Computed values

- TiSi₂ growth by thermal ALD from successive pulses of TiI₄, SiHCl₃ and H₂ on a C54-TiSi₂(111) substrate with Si termination, doses: 10 Pa for 2 s then 100 Pa for 10 s then 100 Pa for 10 s, with 5 s purges: a mean-field microkinetic model on optB88-vdW//rev-vdW-DF2 (worse than guessing on published processes) (remark: this model missed its lab check; saturation is unsure, as dense layers rebuild the surface; etching; that may be false, as this functional puts deposition too far uphill; the amount may depend on the film's assumed reach) net Si atom uptake per ALD cycle at 300 °C -10 atoms/nm², net Ti atom uptake per ALD cycle at 300 °C -5.0 atoms/nm², net Si atom uptake per ALD cycle at 400 °C -10 atoms/nm², net Ti atom uptake per ALD cycle at 400 °C -5.0 atoms/nm²
- thermal AB-cycle ALD of WSi$_{2}$ (A = WOCl$_{4}$, B = SiH$_{2}$Cl$_{2}$) on Si-terminated tetragonal WSi$_{2}$(112), doses: 10 Pa for 2 s then 100 Pa for 10 s, with 5 s purges: a mean-field microkinetic model on RPBE//rev-vdW-DF2 (worse than guessing on published processes) (remark: this model missed its lab check; some by-products' volatility is assumed; saturation is unsure, as dense layers rebuild the surface; no growth of WSi2; that may be false, as this functional puts deposition too far uphill; not yet steady) net Si atom uptake per ALD cycle at 400 °C 0.00 atoms/nm², net W atom uptake per ALD cycle at 400 °C 0.010 atoms/nm²
- thermally driven ALD of TaSi$_{2}$ on (10$\bar{1}$2)-oriented, Si-terminated TaSi$_{2}$ with the pulse sequence Ta((CH$_{3}$)$_{3}$CN)(N(CH$_{3}$)$_{2}$)3 → SiH$_{2}$Cl$_{2}$, doses: 10 Pa for 2 s then 100 Pa for 10 s, with 5 s purges: a mean-field microkinetic model on RPBE//rev-vdW-DF2 (worse than guessing on published processes) (remark: this model missed its lab check; growth from the precursor alone may be false; the model has no sink for the precursor's carbon, so any that stays limits growth; some by-products' volatility is assumed; saturation is unsure, as dense layers rebuild the surface; no growth of TaSi2; that may be false, as this functional puts deposition too far uphill) net Si atom uptake per ALD cycle at 100 °C 0.00 atoms/nm², net Ta atom uptake per ALD cycle at 100 °C 0.00 atoms/nm², net Si atom uptake per ALD cycle at 200 °C 0.00 atoms/nm², net Ta atom uptake per ALD cycle at 200 °C 0.00 atoms/nm², net Si atom uptake per ALD cycle at 300 °C 0.00 atoms/nm², net Ta atom uptake per ALD cycle at 300 °C 0.00 atoms/nm²